DFT results

triclinic Hf7ZrO16 [No. 1], Nb substituting for Zr (NbZr) by r2SCAN with HSE06 band edges => no. of unpaired electrons for defect charge +1 0.00, no. of unpaired electrons for defect charge 0 1, no. of unpaired electrons for defect charge -1 2